Relaxed structures from a DFT study of an As vacancy near the interface of HfO2 on Ga-terminated GaAs(001)

They can include metastable forms and reference structures, such as a clean host or a free molecule. Learned potentials proposed many of the starting structures, and made any amorphous part.

A periodic cell (As39Ga48H2Hf38O87, charge +3), relaxed in r2SCAN:
214
Lattice="11.3358 0 0 0 11.3358 0 0.2078 -0.655 27.7449" pbc="T T T"
Ga 8.296 0.358 0.233
Ga 5.505 8.311 0.237
Ga 3.363 10.857 0.205
Ga 5.903 2.677 0.435
Ga 11.056 3.046 0.377
Ga 2.509 5.541 0.456
Ga 0.395 8.161 0.569
Ga 8.672 5.58 0.765
As 7.185 9.771 1.525
As 4.339 1.277 1.651
As 9.932 1.365 1.744
As 4.204 6.876 1.747
As 1.665 9.824 1.751
As 1.342 4.06 1.889
As 7.148 4.146 1.929
As 10.118 7.037 1.996
Ga 5.796 11.168 3.046
Ga 2.913 2.655 3.128
Ga 8.584 8.522 3.143
Ga 0.118 11.242 3.059
Ga 5.696 5.595 3.204
Ga 2.905 8.341 3.221
Ga 8.579 2.712 3.266
Ga 0.099 5.548 3.364
As 4.361 9.802 4.548
As 7.149 1.246 4.581
As 1.492 1.279 4.562
As 4.305 4.117 4.572
As 7.163 7.035 4.555
As 10.035 9.875 4.564
As 9.971 4.13 4.684
As 1.535 6.969 4.702
Ga 2.924 -0.136 5.952
Ga 8.597 -0.104 5.999
Ga 0.087 2.689 5.989
Ga 5.742 2.698 5.951
Ga 2.963 5.542 6.038
Ga 8.544 5.596 5.993
Ga 0.063 8.414 5.988
Ga 5.76 8.419 5.984
As 4.348 1.279 7.382
As 10.008 1.308 7.438
As 1.514 4.105 7.387
As 7.14 4.142 7.403
As 4.368 6.992 7.443
As 9.976 7.003 7.407
As 1.498 9.808 7.415
As 7.172 9.814 7.419
Ga 2.956 2.719 8.745
Ga 0.092 5.543 8.712
Ga 5.756 -0.109 8.819
Ga 11.397 -0.143 8.821
Ga 8.55 2.713 8.803
Ga 5.797 5.593 8.839
Ga 2.929 8.415 8.823
Ga 8.56 8.398 8.825
As 1.62 1.265 10.188
As 4.365 4.1 10.218
As 9.977 4.223 10.19
As 1.446 6.94 10.191
As 7.158 1.301 10.268
As 7.189 7.002 10.313
As 4.354 9.818 10.278
As 9.936 9.819 10.252
Ga 11.22 2.482 11.219
Ga 3.19 5.811 11.396
Ga 11.343 8.354 11.571
Ga 2.916 -0.157 11.719
Ga 8.475 -0.176 11.731
Ga 5.792 2.751 11.675
Ga 8.598 5.571 11.713
Ga 5.734 8.403 11.724
As 10.096 1.326 12.929
As 1.508 9.628 12.934
As 4.393 1.348 13.106
As 7.197 4.183 13.117
As 9.891 7.099 13.127
As 4.352 6.935 13.152
As 7.016 9.786 13.282
Ga 11.167 10.841 14.081
Ga 8.588 2.606 14.271
Ga 2.812 8.257 14.505
Ga 6.08 0.31 14.585
Ga 5.705 5.452 14.563
Ga 8.568 8.573 14.687
O 7.679 1.144 14.931
O 9.761 9.972 14.931
Ga 11.201 6.773 15.059
Ga 4.213 2.48 15.182
O 1.707 6.937 15.242
H 3.49 9.272 15.439
O 4.603 4.235 15.458
O 0.516 -0.118 15.742
O 8.966 3.039 16.04
O 5.587 1.353 16.235
O 6.018 6.149 16.226
O 8.274 7.861 16.383
O 10.988 8.124 16.402
O 3.017 2.231 16.459
O 10.906 5.605 16.473
O 5.566 9.22 16.859
Hf 10.367 10.23 16.957
O 3.34 -0.153 17.096
Hf 1.601 0.917 17.058
Hf 7.809 1.544 17.051
O 8.659 -0.152 17.226
O 0.661 2.743 17.177
O 3.662 7.239 17.24
Hf 10.342 3.836 17.349
Hf 4.356 5.2 17.369
Hf 1.639 6.994 17.362
Hf 6.392 7.626 17.575
O 2.303 5.089 17.668
O 1.812 8.994 17.817
Hf 9.771 7.247 17.866
Hf 3.875 9.442 17.934
Hf 4.485 1.416 18.073
O 11.32 0.27 18.186
O 9.183 5.31 18.396
O 9.14 2.355 18.53
O 4.141 3.464 18.458
O 10.33 9.132 18.648
O 6.527 1.873 18.653
O 5.457 6.023 18.78
Hf 1.966 3.527 18.898
O 0.236 6.971 18.901
O 7.974 7.789 18.901
O 2.47 1.487 19.001
O 4.893 -0.258 19.123
O 11.249 3.904 19.214
O 5.1 8.432 19.367
Hf 0.896 9.007 19.672
Hf 10.582 1.124 19.886
O 2.562 7.271 19.977
O 2.726 10.071 20.071
Hf 7.638 2.106 20.348
Hf 9.594 4.708 20.261
O 8.812 0.444 20.425
O 2.261 4.569 20.589
Hf 4.545 6.728 20.573
O 0.204 10.753 20.66
O 7.694 4.095 20.874
Hf 7.932 8.044 20.857
Hf 4.88 9.953 20.855
O 0.799 1.892 21.044
O 9.717 2.726 21.084
O 9.269 6.545 21.146
Hf 2.299 0.435 21.186
O 5.032 4.752 21.327
O 6.777 9.685 21.329
O 6.459 6.803 21.383
Hf 1.439 6.39 21.475
O 0.509 8.21 21.505
O 11.152 5.082 21.565
O 9.262 9.394 21.621
O 3.488 2.177 21.709
O 6.729 1.147 21.83
O 4.367 8.332 21.962
O 4.161 -0.07 22.142
Hf 8.085 -0.393 22.308
Hf 3.392 4.059 22.254
O 3.215 6.219 22.415
Hf 11.263 3.117 22.476
Hf 6.674 4.946 22.478
Hf 11.07 9.845 22.65
O 1.615 10.744 22.765
Hf 10.033 6.299 23.128
O 9.911 0.187 23.152
O 1.631 3.884 23.24
Hf 4.719 1.465 23.416
O 7.971 6.245 23.372
O 0.69 6.438 23.518
O 6.362 3.049 23.585
O 9.896 4.222 23.553
O 10.104 8.314 23.736
Hf 4.143 7.624 23.88
O 0.353 1.948 24.026
O 5.541 5.636 24.063
O 7.68 10.245 24.111
O 3.909 3.399 24.204
O 4.349 9.768 24.425
O 2.992 1.097 24.508
O 6.028 7.99 24.588
O 2.297 8.293 24.558
Hf 2.414 10.377 24.719
O 5.907 0.7 24.844
O 11.496 10.217 24.782
Hf 1.922 2.909 25.097
Hf 10.56 0.703 25.161
O 3.328 6.116 25.234
O 9.143 2.148 25.314
Hf 7.135 2.351 25.348
O 9.634 6.273 25.306
Hf 7.393 6.526 25.32
Hf 6.161 9.853 25.305
Hf 1.382 6.562 25.422
O 7.756 4.386 25.536
Hf 9.853 4.235 25.586
O 0.606 4.559 25.583
Hf 9.886 8.791 25.64
Hf 4.743 4.691 25.706
O 7.983 8.34 26.149
O 0.512 1.789 26.464
O 9.573 10.67 26.48
O 11.418 7.919 26.556
O 2.462 10.634 26.631
O 5.72 3.056 26.651
O 3.087 3.865 26.666
O 5.84 6.225 26.71
O 7.303 0.924 27.214
O 5.074 9.258 27.173
H 8.214 5.915 27.496
O 1.761 6.297 27.524
O 10.023 3.723 27.591

A periodic cell (As39Ga48H2Hf38O87, charge +2, net moment 1 μB), relaxed in r2SCAN:
214
Lattice="11.3358 0 0 0 11.3358 0 0.2078 -0.655 27.7449" pbc="T T T"
Ga 8.301 0.36 0.234
Ga 5.506 8.312 0.24
Ga 3.365 10.86 0.205
Ga 5.91 2.68 0.437
Ga 11.059 3.049 0.377
Ga 2.51 5.54 0.459
Ga 0.396 8.165 0.571
Ga 8.676 5.587 0.761
As 7.182 9.78 1.528
As 4.337 1.286 1.648
As 9.931 1.375 1.745
As 4.199 6.883 1.748
As 1.662 9.832 1.751
As 1.339 4.068 1.895
As 7.147 4.158 1.929
As 10.114 7.047 1.996
Ga 2.912 2.664 3.138
Ga 5.79 11.178 3.054
Ga 0.116 11.254 3.068
Ga 5.69 5.605 3.211
Ga 2.899 8.349 3.228
Ga 8.578 8.53 3.152
Ga 8.579 2.726 3.271
Ga 0.093 5.561 3.372
As 1.487 1.293 4.57
As 7.143 1.264 4.58
As 4.298 4.132 4.58
As 7.152 7.048 4.56
As 4.351 9.814 4.552
As 10.028 9.89 4.567
As 9.965 4.145 4.693
As 1.526 6.984 4.71
Ga 2.91 -0.129 5.968
Ga 8.587 -0.087 6.005
Ga 0.091 2.715 6.007
Ga 5.742 2.718 5.964
Ga 8.529 5.608 6.008
Ga 0.056 8.435 6.003
Ga 5.744 8.428 5.996
Ga 2.946 5.552 6.056
As 4.338 1.297 7.377
As 9.997 1.331 7.437
As 1.502 4.127 7.418
As 7.123 4.167 7.423
As 9.96 7.024 7.407
As 1.487 9.821 7.437
As 7.159 9.832 7.418
As 4.35 7.008 7.451
Ga 0.087 5.6 8.743
Ga 5.742 -0.088 8.819
Ga 11.38 -0.114 8.832
Ga 8.551 2.74 8.814
Ga 2.988 2.753 8.77
Ga 8.545 8.42 8.832
Ga 5.752 5.607 8.873
Ga 2.897 8.397 8.861
As 1.605 1.302 10.174
As 9.964 4.255 10.197
As 1.465 6.923 10.234
As 7.153 1.321 10.265
As 4.319 4.166 10.25
As 7.162 7.034 10.313
As 4.337 9.838 10.266
As 9.915 9.849 10.259
Ga 11.292 2.596 11.272
Ga 11.335 8.355 11.535
Ga 5.773 2.796 11.627
Ga 2.879 -0.143 11.688
Ga 8.462 -0.138 11.749
Ga 2.797 5.44 11.712
Ga 8.557 5.592 11.713
Ga 5.689 8.418 11.731
As 10.1 1.384 12.924
As 1.48 9.645 12.918
As 4.27 6.934 13.049
As 4.391 1.354 13.072
As 7.149 4.218 13.125
As 9.849 7.138 13.108
As 6.959 9.85 13.295
Ga 11.148 10.873 14.062
Ga 8.58 2.663 14.265
Ga 5.611 5.549 14.502
Ga 2.812 8.246 14.46
Ga 6.023 0.348 14.681
Ga 8.529 8.608 14.675
Ga 3.719 2.788 14.802
O 7.637 1.23 14.9
O 9.763 9.974 14.927
Ga 11.173 6.766 15.018
O 1.68 6.932 15.202
O 4.375 4.375 15.332
H 3.424 9.26 15.447
O 0.527 -0.123 15.729
O 8.995 3.019 16.052
O 6.006 6.072 16.223
O 3.106 2.095 16.289
O 5.771 0.986 16.428
O 8.261 7.834 16.363
O 10.979 8.108 16.388
O 10.915 5.593 16.451
O 5.553 9.145 16.845
Hf 10.399 10.215 16.941
Hf 1.618 0.911 17.04
Hf 7.81 1.496 17.035
O 3.317 -0.202 17.128
O 0.731 2.764 17.128
O 8.691 -0.183 17.21
O 3.629 7.216 17.226
Hf 10.37 3.814 17.335
Hf 4.326 5.194 17.34
Hf 1.605 6.975 17.309
Hf 6.402 7.575 17.555
O 2.279 5.082 17.674
O 1.798 8.961 17.813
Hf 9.77 7.235 17.851
Hf 3.87 9.392 17.919
Hf 4.539 1.366 18.006
O 11.332 0.274 18.171
O 4.12 3.428 18.357
O 9.209 5.289 18.384
O 9.166 2.338 18.548
O 10.338 9.115 18.641
O 6.542 1.911 18.671
O 5.432 5.999 18.768
Hf 1.983 3.512 18.91
O 0.235 6.948 18.884
O 7.976 7.759 18.893
O 2.471 1.483 18.966
O 4.909 -0.274 19.124
O 11.265 3.853 19.211
O 5.099 8.407 19.366
Hf 0.9 8.977 19.666
Hf 10.59 1.123 19.872
O 2.565 7.269 20.006
O 2.731 10.05 20.065
Hf 9.611 4.687 20.249
Hf 7.651 2.099 20.342
O 8.826 0.433 20.427
O 2.288 4.564 20.594
Hf 4.547 6.713 20.567
O 0.216 10.737 20.649
Hf 7.94 8.027 20.845
Hf 4.888 9.94 20.837
O 7.712 4.089 20.875
O 0.815 1.88 21.039
O 9.733 2.716 21.096
O 9.275 6.525 21.139
Hf 2.307 0.417 21.167
O 5.046 4.736 21.324
O 6.786 9.668 21.317
O 6.467 6.787 21.375
Hf 1.455 6.377 21.488
O 0.501 8.187 21.507
O 11.168 5.07 21.555
O 9.269 9.377 21.614
O 3.496 2.167 21.707
O 6.736 1.13 21.828
O 4.38 8.319 21.962
O 4.167 -0.085 22.132
Hf 8.09 -0.407 22.295
Hf 3.412 4.047 22.262
O 3.23 6.203 22.429
Hf 11.278 3.107 22.47
Hf 6.688 4.938 22.473
Hf 11.077 9.838 22.639
O 1.623 10.736 22.755
Hf 10.042 6.294 23.119
O 9.915 0.173 23.152
O 1.645 3.877 23.24
Hf 4.73 1.447 23.404
O 7.981 6.243 23.37
O 9.911 4.218 23.548
O 0.696 6.425 23.523
O 6.372 3.037 23.576
O 10.113 8.308 23.733
Hf 4.153 7.618 23.875
O 0.363 1.94 24.024
O 5.553 5.624 24.064
O 7.681 10.236 24.103
O 3.921 3.387 24.211
O 4.357 9.762 24.421
O 3.001 1.088 24.5
O 6.035 7.98 24.589
O 2.303 8.286 24.552
Hf 2.421 10.371 24.71
O 5.913 0.693 24.843
O 11.505 10.213 24.777
Hf 1.932 2.901 25.097
Hf 10.567 0.697 25.157
O 3.336 6.113 25.239
O 9.15 2.142 25.307
Hf 7.14 2.344 25.343
O 9.643 6.266 25.302
Hf 7.402 6.518 25.32
Hf 6.167 9.845 25.302
Hf 1.389 6.558 25.424
O 7.765 4.38 25.529
Hf 9.863 4.23 25.58
O 0.617 4.553 25.583
Hf 9.894 8.788 25.635
Hf 4.749 4.688 25.71
O 7.992 8.335 26.144
O 0.516 1.788 26.463
O 9.578 10.667 26.476
O 5.728 3.055 26.647
O 11.424 7.918 26.552
O 2.47 10.629 26.622
O 3.091 3.861 26.668
O 5.847 6.222 26.711
O 7.311 0.929 27.213
O 5.076 9.257 27.169
H 8.224 5.92 27.484
O 1.759 6.295 27.524
O 10.026 3.727 27.587

A periodic cell (As39Ga48H2Hf38O87, charge -2, net moment 1 μB), relaxed in r2SCAN:
214
Lattice="11.3358 0 0 0 11.3358 0 0.2078 -0.655 27.7449" pbc="T T T"
Ga 8.303 0.383 0.243
Ga 3.36 10.874 0.205
Ga 5.515 8.324 0.251
Ga 5.919 2.708 0.443
Ga 11.062 3.069 0.376
Ga 2.516 5.559 0.46
Ga 0.406 8.179 0.581
Ga 8.687 5.606 0.773
As 7.199 9.797 1.542
As 4.349 1.302 1.654
As 9.944 1.393 1.754
As 4.211 6.893 1.759
As 1.676 9.843 1.767
As 1.346 4.085 1.901
As 7.16 4.177 1.944
As 10.128 7.063 2.012
Ga 0.139 -0.06 3.113
Ga 5.812 11.201 3.089
Ga 2.928 2.681 3.171
Ga 5.701 5.617 3.249
Ga 8.6 8.555 3.192
Ga 8.599 2.749 3.306
Ga 2.917 8.36 3.264
Ga 0.107 5.579 3.41
As 1.514 1.312 4.609
As 7.171 1.286 4.617
As 4.31 4.142 4.615
As 7.174 7.064 4.581
As 4.376 9.829 4.576
As 10.056 9.912 4.604
As 9.988 4.161 4.733
As 1.542 7 4.747
Ga 2.953 -0.113 6.036
Ga 5.77 2.741 6.036
Ga 5.772 8.441 6.044
Ga 8.648 -0.034 6.076
Ga 0.118 2.734 6.089
Ga 2.935 5.542 6.123
Ga 8.55 5.634 6.072
Ga 0.091 8.465 6.084
As 4.37 1.321 7.44
As 7.202 9.861 7.434
As 10.049 1.358 7.528
As 1.519 4.13 7.507
As 7.168 4.175 7.477
As 4.367 7.005 7.469
As 9.997 7.037 7.461
As 1.519 9.868 7.502
Ga 5.806 -0.07 8.883
Ga 2.914 2.646 8.917
Ga 11.323 5.507 8.888
Ga 5.76 5.601 8.921
Ga 2.937 8.41 8.903
Ga 8.58 8.459 8.879
Ga 0.213 0.033 9.005
Ga 8.693 2.871 8.956
As 1.476 6.921 10.226
As 7.24 1.364 10.293
As 4.346 4.117 10.288
As 7.164 7.066 10.306
As 4.387 9.845 10.288
As 10.01 9.88 10.272
As 1.483 1.513 10.479
As 10.138 4.109 10.459
Ga 2.958 -0.022 11.634
Ga 8.627 5.613 11.611
Ga 11.376 8.349 11.588
Ga 5.806 2.743 11.718
Ga 2.867 5.498 11.697
Ga 8.629 -0.05 11.774
Ga 5.785 8.484 11.762
As 10.458 1.669 12.948
As 1.504 9.746 12.875
As 7.218 4.221 13.101
As 4.324 6.975 13.054
As 9.95 7.035 13.107
As 4.423 1.344 13.165
As 7.132 9.862 13.32
Ga 0.923 3.444 13.719
Ga 11.18 11.002 14.086
Ga 8.691 2.633 14.229
Ga 2.671 8.199 14.334
Ga 5.52 5.362 14.42
Ga 0.113 5.68 14.465
Ga 8.754 8.524 14.617
Ga 6.046 0.336 14.682
Ga 3.149 2.835 14.653
O 7.616 1.303 14.904
O 9.838 10 14.947
O 1.559 6.822 14.993
O 4.185 4.319 15.268
H 3.188 9.149 15.491
O 0.655 -0.202 15.776
O 9.033 2.999 16.069
O 5.957 5.919 16.148
O 3.227 1.928 16.264
O 8.267 7.712 16.271
O 10.987 5.528 16.38
O 5.886 0.743 16.534
O 10.929 8.128 16.456
O 5.53 8.94 16.676
Hf 10.507 10.163 16.94
Hf 7.864 1.454 16.996
O 3.428 7.133 17.023
Hf 1.72 0.857 17.077
O 0.772 2.715 17.119
Hf 1.358 6.928 17.06
O 8.794 -0.2 17.217
Hf 4.21 5.176 17.213
Hf 10.408 3.789 17.302
O 3.397 -0.303 17.356
Hf 6.495 7.442 17.353
O 2.172 5.069 17.602
Hf 3.785 9.111 17.648
Hf 9.763 7.256 17.819
O 1.698 8.89 17.768
Hf 4.606 1.408 17.992
O 11.407 0.233 18.216
O 4.08 3.464 18.313
O 9.21 5.264 18.325
O 6.605 2.065 18.579
O 9.213 2.304 18.568
O 5.313 6.106 18.658
O 10.302 9.097 18.719
O 7.926 7.752 18.824
Hf 1.969 3.527 18.875
O 0.208 6.886 18.851
O 2.451 1.521 19.009
O 11.264 3.839 19.209
O 4.917 8.54 19.283
O 4.928 0.222 19.539
Hf 0.887 8.939 19.644
Hf 10.587 1.104 19.849
O 2.538 7.303 20.052
O 2.684 10.072 20.104
Hf 9.604 4.693 20.195
Hf 7.644 2.108 20.298
O 8.807 0.434 20.418
Hf 4.514 6.777 20.499
O 2.268 4.568 20.593
O 0.173 10.71 20.667
O 7.694 4.103 20.841
Hf 7.934 8.066 20.762
Hf 4.822 10.017 20.764
Hf 2.326 0.451 21.131
O 0.781 1.859 21.069
O 9.709 2.733 21.092
O 9.238 6.529 21.101
O 6.757 9.694 21.211
O 5.016 4.793 21.277
O 6.464 6.82 21.293
O 11.137 5.086 21.539
Hf 1.438 6.376 21.487
O 0.445 8.163 21.509
O 9.236 9.374 21.614
O 3.521 2.186 21.723
O 6.749 1.174 21.845
O 4.402 8.329 21.954
O 4.121 -0.115 22.227
Hf 3.408 4.075 22.244
Hf 8.046 -0.404 22.254
Hf 11.252 3.127 22.442
Hf 6.669 4.99 22.406
O 3.204 6.217 22.442
Hf 11.063 9.86 22.607
O 1.582 10.788 22.756
Hf 10.019 6.324 23.078
O 9.872 0.171 23.161
O 1.634 3.885 23.218
O 7.961 6.263 23.348
Hf 4.712 1.453 23.388
O 9.897 4.253 23.542
O 0.665 6.421 23.527
O 6.352 3.082 23.573
O 10.099 8.326 23.731
Hf 4.146 7.642 23.842
O 0.323 1.981 24.022
O 5.535 5.647 24.028
O 7.622 10.244 24.062
O 3.898 3.418 24.206
O 2.978 1.12 24.517
O 2.276 8.304 24.508
O 4.341 9.759 24.454
O 6.027 7.994 24.579
Hf 2.408 10.395 24.681
O 11.492 10.23 24.783
O 5.898 0.72 24.852
Hf 10.543 0.713 25.135
Hf 1.914 2.925 25.081
O 3.332 6.144 25.24
O 9.13 2.169 25.299
Hf 7.12 2.373 25.324
O 9.621 6.296 25.291
Hf 7.392 6.541 25.3
Hf 6.156 9.854 25.303
Hf 1.385 6.583 25.411
O 7.755 4.41 25.527
Hf 9.85 4.261 25.567
O 0.606 4.58 25.578
Hf 9.897 8.802 25.628
Hf 4.739 4.709 25.685
O 7.983 8.362 26.125
O 0.506 1.804 26.456
O 9.554 10.687 26.462
O 5.724 3.083 26.644
O 11.421 7.93 26.555
O 2.47 10.618 26.606
O 3.085 3.887 26.657
O 5.846 6.242 26.697
O 7.315 0.955 27.217
O 5.081 9.269 27.181
H 8.231 5.936 27.492
O 1.762 6.312 27.517
O 10.028 3.75 27.576

A periodic cell (As39Ga48H2Hf38O87, charge +2, net moment 1 μB), relaxed in r2SCAN:
214
Lattice="11.3358 0 0 0 11.3358 0 0.2078 -0.655 27.7449" pbc="T T T"
Ga 8.296 0.357 0.235
Ga 5.503 8.31 0.242
Ga 3.361 10.855 0.21
Ga 5.904 2.677 0.44
Ga 11.057 3.045 0.379
Ga 2.507 5.537 0.458
Ga 0.395 8.158 0.573
Ga 8.674 5.58 0.768
As 7.184 9.772 1.528
As 4.339 1.276 1.654
As 9.932 1.365 1.745
As 4.202 6.873 1.748
As 1.664 9.82 1.756
As 1.341 4.058 1.893
As 7.149 4.147 1.933
As 10.118 7.037 2
Ga 2.913 2.653 3.142
Ga 0.118 11.242 3.072
Ga 5.796 11.168 3.057
Ga 5.691 5.593 3.214
Ga 2.903 8.334 3.231
Ga 8.583 8.522 3.155
Ga 8.581 2.712 3.275
Ga 0.096 5.547 3.375
As 7.151 1.248 4.587
As 1.491 1.279 4.573
As 4.302 4.116 4.583
As 7.159 7.034 4.56
As 4.36 9.798 4.551
As 10.034 9.876 4.572
As 9.971 4.129 4.695
As 1.533 6.966 4.713
Ga 8.601 -0.098 6.016
Ga 0.092 2.695 6.016
Ga 5.747 2.702 5.97
Ga 8.535 5.593 6.008
Ga 0.066 8.419 6.007
Ga 5.757 8.418 5.997
Ga 2.922 11.191 5.966
Ga 2.948 5.529 6.06
As 4.348 1.274 7.382
As 1.51 4.103 7.426
As 7.148 4.136 7.423
As 4.362 6.986 7.446
As 9.97 7.003 7.408
As 1.49 9.818 7.436
As 7.172 9.815 7.425
As 10.008 1.311 7.452
Ga 11.379 5.528 8.749
Ga 5.755 -0.108 8.83
Ga 2.941 2.669 8.779
Ga 8.586 2.727 8.847
Ga 5.786 5.586 8.848
Ga 2.92 8.406 8.833
Ga 8.559 8.397 8.835
Ga 0.073 -0.104 8.864
As 1.563 1.305 10.237
As 4.359 4.085 10.215
As 10.014 4.172 10.243
As 1.43 6.937 10.19
As 7.16 1.307 10.271
As 7.181 6.998 10.313
As 4.35 9.81 10.278
As 9.94 9.823 10.251
Ga 3.097 5.718 11.423
Ga 0.3 2.899 11.586
Ga 11.347 8.363 11.578
Ga 2.891 -0.144 11.676
Ga 8.519 -0.133 11.73
Ga 5.801 2.763 11.684
Ga 8.608 5.55 11.678
Ga 5.721 8.39 11.724
As 10.167 1.393 12.846
As 1.494 9.658 12.941
As 4.386 1.347 13.096
As 7.222 4.177 13.129
As 4.325 6.906 13.124
As 9.879 7.096 13.115
As 7.023 9.79 13.26
Ga 11.134 10.907 14.061
Ga 8.644 2.567 14.247
Ga 5.7 5.447 14.542
Ga 2.804 8.254 14.466
Ga 6.084 0.312 14.553
Ga 8.57 8.58 14.666
O 7.678 1.144 14.925
O 9.761 9.979 14.928
Ga 11.194 6.767 15.036
Ga 4.209 2.478 15.166
O 1.7 6.934 15.226
H 3.483 9.238 15.44
O 4.605 4.232 15.459
O 0.509 -0.109 15.738
O 8.977 3.024 16.037
O 5.591 1.35 16.235
O 6.014 6.151 16.212
O 8.279 7.864 16.375
O 10.993 8.121 16.392
O 3.024 2.228 16.459
O 10.902 5.608 16.47
O 5.572 9.215 16.851
Hf 10.369 10.232 16.938
Hf 1.599 0.918 17.049
Hf 7.801 1.544 17.029
O 3.335 -0.156 17.093
O 8.665 -0.143 17.227
O 0.665 2.747 17.175
O 3.657 7.237 17.238
Hf 10.339 3.835 17.34
Hf 1.633 6.996 17.334
Hf 4.355 5.204 17.356
Hf 6.403 7.621 17.556
O 2.301 5.092 17.657
O 1.813 8.99 17.813
Hf 9.775 7.248 17.851
Hf 3.879 9.435 17.912
Hf 4.486 1.419 18.06
O 11.324 0.27 18.184
O 9.184 5.31 18.39
O 9.133 2.361 18.536
O 4.138 3.469 18.454
O 6.524 1.877 18.647
O 10.332 9.131 18.637
O 5.46 6.023 18.771
Hf 1.968 3.529 18.883
O 0.242 6.971 18.892
O 7.977 7.783 18.895
O 2.469 1.489 19
O 4.892 -0.26 19.113
O 11.248 3.898 19.212
O 5.094 8.431 19.361
Hf 0.892 9.003 19.661
Hf 10.582 1.127 19.877
O 2.566 7.271 19.988
O 2.722 10.07 20.072
Hf 7.639 2.106 20.332
Hf 9.595 4.704 20.252
O 8.814 0.444 20.421
O 2.258 4.566 20.585
Hf 4.545 6.728 20.562
O 0.2 10.75 20.657
Hf 7.931 8.042 20.846
Hf 4.875 9.952 20.841
O 7.693 4.093 20.869
O 0.795 1.886 21.047
O 9.717 2.726 21.085
O 9.266 6.541 21.144
Hf 2.297 0.433 21.179
O 5.031 4.751 21.323
O 6.776 9.685 21.314
O 6.46 6.801 21.38
Hf 1.44 6.389 21.471
O 0.504 8.207 21.501
O 11.15 5.082 21.563
O 9.259 9.391 21.615
O 3.487 2.175 21.708
O 6.729 1.147 21.82
O 4.371 8.33 21.958
O 4.161 -0.072 22.136
Hf 3.39 4.058 22.247
Hf 8.08 -0.394 22.296
O 3.213 6.216 22.417
Hf 11.262 3.117 22.471
Hf 6.673 4.944 22.472
Hf 11.068 9.844 22.643
O 1.613 10.743 22.762
Hf 10.032 6.297 23.123
O 9.905 0.181 23.153
O 1.631 3.883 23.238
Hf 4.718 1.464 23.411
O 7.97 6.241 23.371
O 0.688 6.437 23.518
O 6.361 3.044 23.583
O 9.896 4.222 23.552
O 10.102 8.314 23.733
Hf 4.142 7.623 23.873
O 0.349 1.948 24.023
O 5.541 5.631 24.061
O 7.665 10.245 24.098
O 3.908 3.398 24.201
O 4.347 9.767 24.421
O 2.99 1.096 24.503
O 6.024 7.986 24.585
O 2.295 8.292 24.554
Hf 2.412 10.375 24.716
O 5.901 0.7 24.845
O 11.496 10.216 24.78
Hf 1.921 2.907 25.094
Hf 10.558 0.702 25.159
O 3.328 6.116 25.232
O 9.141 2.147 25.312
Hf 7.131 2.347 25.349
O 9.633 6.272 25.304
Hf 7.391 6.523 25.318
Hf 6.157 9.849 25.302
Hf 1.381 6.56 25.421
O 7.755 4.384 25.533
Hf 9.851 4.235 25.586
O 0.605 4.558 25.58
Hf 9.889 8.788 25.637
Hf 4.741 4.69 25.705
O 7.983 8.34 26.139
O 0.511 1.788 26.461
O 9.568 10.668 26.474
O 11.419 7.917 26.555
O 2.468 10.631 26.628
O 5.719 3.057 26.651
O 3.083 3.864 26.662
O 5.839 6.224 26.707
O 7.304 0.926 27.212
O 5.071 9.254 27.17
H 8.221 5.914 27.491
O 1.758 6.292 27.521
O 10.023 3.722 27.588
